Calculated properties

A Zn atom (neighbours O at 1.93, 1.93 and 2.00 Å; H at 1.75 Å; nearest metal Ga at 2.85 Å; 1.75 Å from the defect) at an O vacancy holding one H (charge 0; as H on metal; the missing O was bonded to 3 In; nearest metals In at 1.8 Å, In at 2.0 Å, In at 2.2 Å, Zn at 3.1 Å and Zn at 3.3 Å) in amorphous InGaZnO4 of low density (4.75 g/cm³) was studied in HSE06 on r2SCAN geometries (remark: a learned potential made the glass; it may ionize in a larger cell; this form is never the stable one in HSE06), where its site-projected s spin magnetisation (PAW sphere) equals 0.014 electrons, its p-electron spin moment of the atom within its PAW sphere equals 0.020 electrons and its d spin density integrated over the atom's PAW sphere equals 0.007 electrons.